KPr(SO4)2(001) in P-1, triclinic, terminated by O over SO and O, from the bulk band edges / r2SCAN (remark: 4f levels left out) / EA 2.30 eV
thallium(I) nitrate-III(100) in Pnma, orthorhombic, terminated by 2 O over N, from the bulk band edges / HSE06 / EA 3.05 eV
K2NaTlO3(010) in P21/c, monoclinic, terminated by K over K and NaTlO, from the bulk band edges / HSE06 / EA 2.06 eV
MgCd3Te4 in Amm2, (100) surface, ending in Cd2Te2 over MgCdTe2, from the bulk band edges / r2SCAN+rVV10 / EA 4.17 eV
lithium scandium tetrafluoride(112) in I41/a, tetragonal, terminated by F over F and F, from the bulk band edges / HSE06 / EA 1.88 eV
Mn(OH)Cl(001) in Pnma, orthorhombic, terminated by H over Cl, from the bulk band edges / HSE06 / EA 1.51 eV
ordered ZnSn0.5Si0.5As2(001) in I-4, tetragonal, terminated by half a plane of As over ZnSn, from the bulk band edges / HSE06 / EA 3.94 eV
K4Na2Si6O15(10-1) in C2/c, monoclinic, terminated by K over K, Na, O, O, O and Si, from the bulk band edges / r2SCAN / EA -1.26 eV
Ca4PtO6(01-12) in R-3c, rhombohedral, terminated by half a plane of O over half a plane of PtO and Ca, from the bulk band edges / HSE06 / EA 1.55 eV
WO3 in P21/c, (102) surface, ending in O over O and W, from the bulk band edges / r2SCAN / EA 6.84 eV
Pb2MgTeO6(110) in Fm-3m, cubic, terminated by 2 O over Pb2MgTeO2, from the bulk band edges / HSE06 / EA 2.84 eV
Sr2ZnF6 in Cmce, (010) surface, ending in F over Sr, from the bulk band edges / HSE06 / EA 1.06 eV